DFT results

Formula & Symmetry & Case & Method & Remark & Result \\
\hline
a-SiO2/a-InGaZnO4 stack & - & O atom (bonded to 1 Ga at 1.89 Å, 1 Zn at 2.07 Å and 1 In at 2.07 Å; 2.8 Å from the defect's centre; 2.5 Å into the amorphous InGaZnO4 from the interface) at an O vacancy with added N (charge -1; at the interface) in a stack & HSE06 ΔSCF & atoms' shifts narrowly missed their lab check; one small model of the interface; includes a wider rearrangement of the stack & O 1s core-level shift (CLS) referenced to the same atom in the defect-free cell -0.46 eV \\
W(001)/o-Hf0.5Zr0.5O2/W(001) capacitor with an excess of 6.0 O/nm² & - & O atom (bonded to 2 Zr at 2.06 to 2.49 Å and 2 Hf at 2.16 to 2.23 Å; 2.3 Å from the defect's centre; 4.3 Å into the orthorhombic Hf0.5Zr0.5O2 from the electrode's outer plane that the polarization points towards) at an O vacancy (2.1 Å into the orthorhombic Hf0.5Zr0.5O2 from the electrode's outer plane that the polarization points towards) in a stack & LAK ΔSCF on r2SCAN geometries & atoms' shifts narrowly missed their lab check; one small model of the interface; the stack has a lower, rebuilt form & O 1s core-level shift (CLS) referenced to the same atom in the defect-free cell 0.55 eV \\
amorphous multicomponent oxide with In, Ga and Zn cations in a mole ratio of 1:1:2 & - & O atom (neighbours Ga at 1.84 Å (which has 4 O), Zn at 1.95 Å (4 O), In at 2.04 Å (5 O); 2.58 Å from the defect) at interstitial H (charge -1; as H on metal; nearest metals Zn at 1.7 Å, Ga at 1.7 Å, Zn at 2.6 Å, Ga at 3.2 Å and In at 3.3 Å) & HSE06 ΔSCF on r2SCAN geometries & not checked against measurements; a learned potential made the glass; usually not the lowest form at this charge; includes a lasting rearrangement of the glass; without the cell's charged background, about 0.2 eV higher per unit of positive charge & XPS chemical shift ΔE_b of the O 1s level relative to its mean in the defect-free film -0.86 eV \\
amorphous In-Ga-Zn oxide (In:Ga:Zn = 1:2:1) & - & O atom (neighbours Ga at 1.89 Å (which has 4 O), Ga at 1.92 Å (3 O), Ga at 1.98 Å (5 O); 2.08 Å from the defect) at an O vacancy with one H 2.4 Å away (charge -1; as H on metal; the missing O was bonded to 3 Ga; the metals nearest to the vacant site are Ga at 1.4 Å, Zn at 2.0 Å, Ga at 2.3 Å, Zn at 3.0 Å and Ga at 3.2 Å) & LAK ΔSCF on r2SCAN geometries & not checked against measurements; a learned potential made the glass; metals trap two of the electrons, and in HSE06 such forms are almost never as stable as charge +1; without the cell's charged background, about 0.2 eV higher per unit of positive charge & XPS chemical shift ΔE_b of the O 1s level relative to its mean in the defect-free film 0.31 eV \\
a-Al2O3/a-In3GaZn2O8 stack & - & O atom (bonded to 1 H at 0.99 Å, 1 Al at 1.99 Å, 1 Zn at 2.07 Å and 1 In at 2.39 Å; bonded to the added H; 0.7 Å into the amorphous In3GaZn2O8 from the interface) at an In vacancy with added 2 H (charge +1; 1.5 Å into the amorphous In3GaZn2O8 from the interface) in a stack & r2SCAN ΔSCF on HSE06 geometries & atoms' shifts narrowly missed their lab check; one small model of the interface; includes a wider rearrangement of the stack & O 1s core-level shift (CLS) referenced to the same atom in the defect-free cell 1.81 eV \\
In-Zn-O in the amorphous phase (In:Zn at. ratio 1:5) & - & O atom (neighbours Zn at 1.93 Å (which has 4 O), Zn at 1.96 Å (4 O), Zn at 2.00 Å (4 O), In at 2.15 Å (5 O)), melt-quench model no. 3, without defects & r2SCAN ΔSCF & not checked against measurements; a learned potential made the glass & XPS chemical shift ΔE_b of the O 1s level relative to its mean in the defect-free film -0.07 eV \\
bare Al(111) & - & O atom (bonded to N, and to Al of the surface) of intact adsorbed NO, coverage 0.91 per nm² & RPBE ΔSCF on r2SCAN+rVV10 geometries & not checked against measurements; at best metastable, as a reacted form is lower & O 1s BE shift from O with 2 bonded H neighbors in H2O vapor (WF of the adsorbate-free surface added) -5.56 eV \\
amorphous InGaZnO4 (cooled at 3 K/ps) & - & O atom (of those within 4 Å) whose 1s level changes most at an O vacancy (charge 0) & r2SCAN ΔSCF & not checked against measurements; a learned potential made the glass; some sites may ionize in a larger cell; some sites include a lasting rearrangement of the glass & mean O 1s core-level binding-energy shift over 31 sites (relative to the O mean in the defect-free film) -0.06 eV; lowest of 31 site-resolved oxygen 1s binding-energy shifts, with the oxygen mean in the defect-free film taken as zero -0.78 eV; E_b(O 1s, highest of 31 sites) − E_b(O 1s, defect-free film mean) 0.98 eV; O 1s XPS BE shift variability between sites (1 SD, n = 31) 0.44 eV; O 1s core-level binding energy shift relative to the O average in the defect-free film, averaged over the 5 sites bonded to 1 In and 2 Ga 0.09 eV \\
clean Mo(110) surface & - & O atom (bonded to C and Si, and to Mo of the surface; one of 3 alike) of intact adsorbed Si(nPr)(OMe)3, adsorbed at a surface density of 0.65 × 10¹⁴ per cm² & r2SCAN ΔSCF on r2SCAN+rVV10 geometries & not checked against measurements; at best metastable, as a reacted form is lower & core-level O 1s binding-energy shift (relative to O bonded to C and Si in gaseous Si(nPr)(OMe)3, after adding the adsorbate-free surface's work function) 0.36 eV; initial-state part of the O 1s shift (relative to O bonded to C and Si in gaseous Si(nPr)(OMe)3, after adding the adsorbate-free surface's work function) 2.96 eV; final-state (screening) part of the O 1s shift (relative to O bonded to C and Si in gaseous Si(nPr)(OMe)3, after adding the adsorbate-free surface's work function) -2.60 eV \\
In-Ga-O in the amorphous phase (In:Ga at. ratio 1:5) & - & O atom (neighbours Ga at 1.86 Å (which has 4 O), Ga at 1.87 Å (4 O), In at 2.17 Å (6 O)), melt-quench model no. 8, without defects & LAK ΔSCF on r2SCAN geometries & not checked against measurements; a learned potential made the glass & XPS chemical shift ΔE_b of the O 1s level relative to its mean in the defect-free film -0.35 eV \\
a-HfO2/a-InGaZnO4 stack & - & O atom (bonded to 3 Hf at 2.10 to 2.14 Å; 5.7 Å into the amorphous HfO2 from the interface) in a stack & HSE06 ΔSCF & atoms' shifts narrowly missed their lab check; one small model of the interface & O 1s binding energy shift relative to the average inside the amorphous HfO2 -0.01 eV \\
ordered Hf0.5Zr0.5O2 & Pc & carbon–silicon defect pair (C_O–Si_Hf), polar orthorhombic phase, Hf and Zr in alternate (001) planes, charge +2, on the O site with 2 Hf at 2.12 to 2.24 Å and 2 Zr at 2.15 to 2.26 Å, atom: O with 1 Si at 1.69 Å, 1 Zr at 2.19 Å and 1 Hf at 2.25 Å, 1.7 Å from the defect & PBEsol ΔSCF on r2SCAN geometries & such values missed their lab check & O 1s binding energy shift with respect to the corresponding site in the pristine bulk 0.83 eV; ΔE_B(O 1s) relative to the perfect-crystal O site average 0.60 eV \\